crystal & system & theory & remark & avg. out-of-plane polar cation–anion offset (bulk) [Å] \\
\hline
short-circuited TiN(111)/Al$_{0.86}$B$_{0.14}$N(0001)/TiN(111) capacitor with a wurtzite film and N-terminated electrodes & film thickness 8 cation layers, ordered zigzag chains of the minor cation, B1-TiN constrained to the film's in-plane lattice, one domain & r²SCAN+rVV10 & not checked against measurements & 0.56 \\